Simulation summary

[DFT-PBEsol] tetragonal Sr2Ag2NiO2Se2 (I4/mmm, No. 139), (100) face, 5.9 Å thick layer: magnetization M = 0.09 μB per atom
[DFT (r2SCAN)] Rb5CuBi2 (R-3m): formation energy per atom = -0.40 eV per atom
[DFT (r2SCAN)] tetragonal NpFe2Si2 (I4/mmm, No. 139) (remark: doubtful: it relaxed to a cell whose proportions differ from the given one's by over 8%): formation energy per atom = -0.44 eV per atom
[DFT-PBEsol] tetragonal AuAl8 (I4/mmm, No. 139), (001) face, 6.0 Å thick layer: WF = 4.56 eV
[OFR2] tetragonal Ta8Mo (I4/mmm, No. 139), neutral C_i, cell size N_atoms = 27 (remark: doubtful): D(E) averaged from about 0.4 eV below to about 0.4 eV above EF = 1.059 states/eV per atom
[HSE06+D3(BJ)] In2Ga2S3Se3 (Cm), neutral In vacancy (5-fold site), 30-atom cell, from the pure elements (remark: doubtful: it includes the strain energy of another functional's geometry): formation energy E_f = 3.27 eV
[rev-vdW-DF2] BaGa2Si2 (Cmcm), (110) surface, 11.9 Å film (remark: doubtful: it includes the strain energy of another functional's geometry): surface energy = 0.92 J/m2
[hybrid DFT (HSE06)] TaH2, (111) film, about 10 Å thick, with Cl for the outermost H: D(E) averaged from about 0.2 eV below to about 0.2 eV above EF = 0.302 states/eV per atom
[DFT (r2SCAN)] tetragonal Cs2RbTcO4 (I-42m, No. 121): electron band mass = 1.52 m_0
[r2SCAN+rVV10+SOC] monoclinic BaSrTl4S4 (P2/m, No. 10) (remark: doubtful): electron band mass = 0.36 m_0
[DFT (LDA)] monoclinic HfTaNiSi2 (C2/m, No. 12), (010) face, 7.6 Å thick layer: D(E) averaged from about 0.2 eV below to about 0.2 eV above EF = 0.652 states/eV per atom
[TPSS] orthorhombic Al3PAs2 (Cmc21, No. 36), (010) face, 10.3 Å thick layer: calculated lowest direct bandgap = 1.900 eV
[DFT-PBEsol] tetragonal NpAsS (P4/nmm, No. 129), (100) face, 9.5 Å thick layer: surface energy = 1.29 J/m2
[DFT-PBEsol] Ba2TmCu3O6 (P4/mmm), (101) surface, 3.6 Å film: average distance from each atom to its closest neighbor = 1.988 Å, separation of the film's two opposite outermost atomic planes = 2.385 Å, minimum interatomic distance = 1.734 Å
[DFT (r2SCAN)] hexagonal diamond Si (P63/mmc), Co substituting for Si, 1 in 36 (remark: doubtful: the moment doesn't fit the electron count, so bands are partly filled on this k-mesh): total spin magnetic moment of the cell = 0.501 μB, largest single-site spin moment (m_max) = 0.557 μB
[DFT (r2SCAN)] Tl3AsSe2S (Cm): volume per atom = 29.4 Å^3/atom
[DFT-PBEsol] tetragonal InBi (P4/nmm, No. 129), Mg_In, substitution level 1/16 (remark: doubtful): substitution energy = -0.24 eV
[MACE-MPA-0 (machine-learned potential)] cubic HfNb2Mo (F-43m, No. 216), Sc_Hf, substitution level 1/8: substitution energy = 0.57 eV
[hybrid DFT (HSE06)] trigonal Pb3Sn3SSe5 (P3m1, No. 156), neutral Sn_Se (site 2 of 5), 36-atom supercell, referenced to the pure elements (remark: doubtful: it includes the strain energy of another functional's geometry): formation energy E_f = 2.56 eV
[EV93] triclinic AgAuAl2STe3 (P1, No. 1): directional harmonic mean hole mass ⟨1/mh*⟩⁻¹ = 0.297 m_0
[vdW-DF2] trigonal SbTe (P-3m1, No. 164), Mn_Sb (site 1 of 3), substitution level 1/18 (remark: doubtful: the moment doesn't fit the electron count, so bands are partly filled on this k-mesh): total spin magnetic moment of the cell = 4.222 μB, largest single-site spin moment (m_max) = 3.890 μB
[BLYP] Ba2YS3, (10-10) film, around 14 Å in thickness, indices relative to the ordered structure's axes, outermost Ba exchanged for Ca: WF = 2.32 eV
[DFT-PBEsol] Nb5Ir4Pd (P4/mmm), (101) surface, 11.2 Å film: calculated bandgap energy = 0.00 eV
[BEEF-vdW] orthorhombic Ba2WO5 (Pnma, No. 62), Au_W, substitution level 1/4 (remark: doubtful: it includes the strain energy of another functional's geometry): substitution energy = 11.13 eV